Calculated properties

Formula & Space group & System & Functional & S (undoped, T = 900 K, τ⁻¹ ∝ DOS) [μV/K] \\
\hline
NaGeAs & R3m & temperature: 900 & scattering in proportion to the density of states in r2SCAN with spin-orbit coupling & -154 \\